Calculated properties

- Sr<sub>2</sub>GeO<sub>4</sub> (strontium orthogermanate) (space group Fddd, No. 70), (010) face, d<sub>slab</sub> = 13.0 Å: MACE-MPA-0 (machine-learned potential) surface energy 0.98 J/m2
- (11-20) CaPtAl<sub>2</sub> surface (space group R3m, No. 160), d<sub>slab</sub> = 4.3 Å: PET-MAD-S 1.6 (machine-learned potential) surface energy 1.15 J/m2